Computed values

We ran B2GP-PLYP-D3(BJ)//ωB97X-D3(BJ) on the gas-phase ion-pair formation e⁻ + MoCpBr → MoCp⁺ + Br⁻ + e⁻ (remark: not checked against measurements) and found that its minimum energy thermochemically required for the reaction at 0 K is 7.31 eV.
When the reaction O-SiMe3* + WF6 → O-WF5* + SiMe3F (inhibitor's displacement; following O-H* + SiMe3(NMe2) → O-SiMe3* + HNMe2; the grafted Si is bonded to one O of the surface) on α-cristobalite SiO₂(101) terminated by 4.9 non-geminal single silanol groups per nm² (1.63 nm² cell) is calculated with HSE06-D3(BJ)//r2SCAN+rVV10 (remark: not checked against measurements; a higher saddle may lie on the way), the barrier height referenced to the adsorbed state is 2.00 eV, the E_TS − E(separated reactants) is 1.56 eV, the reverse barrier from the adsorbed products is 2.39 eV and the E_a,overall incl. desorption (largest energy increase from any state to a later one) is 2.00 eV.
We ran RPBE on r2SCAN+rVV10 geometries on one Mn atom on free-standing monolayer 1H-MoSe2 with a vacancy of one Mo and three of its Se neighbours (cut from the upper face) (remark: the same calculation in r2SCAN+rVV10 missed its lab check) and found that its E_sheet + E_free atom − E_sheet+atom at the most stable site is 3.71 eV and its energy at the most stable site relative to an adatom on the pristine sheet is -3.54 eV.
When an In atom (neighbours O at 2.05, 2.09, 2.15, 2.22 and 2.23 Å; nearest metal In at 3.13 Å; 3.96 Å from the defect) at an O vacancy (charge +1; the missing O was bonded to 2 In and 1 Zn; nearest metals In at 1.6 Å, Zn at 2.1 Å, In at 2.5 Å, In at 2.6 Å and Zn at 2.7 Å) in amorphous indium-zinc oxide (5:1 In:Zn) is calculated with HSE06 on r2SCAN geometries (remark: not checked against measurements; a learned potential made the glass; it may ionize in a larger cell; this method's Ga and In couplings were 30 to 70% too small in two measured radicals; the isotropic part lacks core polarization; this form is never the stable one in HSE06), the isotropic hyperfine constant A_iso of ¹¹⁵In is 91.0 MHz, the smallest-magnitude eigenvalue of the In-115 hyperfine matrix is 88.0 MHz, the ¹¹⁵In hyperfine coupling tensor principal component (intermediate in magnitude) is 89.0 MHz and the ¹¹⁵In HFCC (largest-magnitude principal component) is 96.0 MHz.
When F on O's site next to Si on Hf's site in monoclinic HfO2 [P21/c] (charge -1, on the O site with 4 Hf at 2.14 to 2.25 Å, atom: Si with 3 O at 1.75 to 1.81 Å, part of the defect) is calculated with PBEsol ΔSCF on r2SCAN geometries (remark: such values missed their lab check; the frozen core may make Si's shifts 10 to 20% too large), the Si 2p core-level binding energy shift relative to substitutional Si on the Hf site in charge state 0 is -2.82 eV.
When an isolated slab with 5 metal-atom layers built from bulk Fm-3m ZrO₂ in the (110) orientation (bare, held to its symmetry) is calculated with LDA on r2SCAN+rVV10 geometries (remark: not checked against measurements), the E_rel of the parent crystal (reference: bulk monoclinic P21/c) is 94.9 meV per cation.
We ran HSE06 hybrid DFT on the V(N)-O(N) complex in wurtzite AlN (charge +1, spin 1/2, about Cs symmetry, nucleus: Al with 3 N at 1.88 to 1.92 Å, 2.92 Å from the atom with the most spin) and found that its quadrupole coupling constant C_Q(²⁷Al) is 9.07 MHz, its η_Q is 0.14, its Voronoi spin population of the atom is 0.100 electrons, its integrated s spin density inside the atomic PAW sphere is 0.004 electrons, its net p-electron spin within the atom's projector augmented-wave sphere is 0.012 electrons and its N_d↑ − N_d↓ in the atom's PAW sphere is 0.011 electrons.
We ran RPBE on r2SCAN geometries on an excess Sb atom in non-crystalline Ti₄₂C₁₇N₄₁ (relaxed from the largest voids, mean over sites) (remark: the same calculation in r2SCAN missed its lab check; a learned potential made the glass; some hops end in hardly any well; single hops understate the barrier to diffusion) and found that its energy barrier of the most facile single hop is 1.61 eV and its solution energy at the saddle point of the lowest-barrier hop, relative to bulk Sb is 3.44 eV.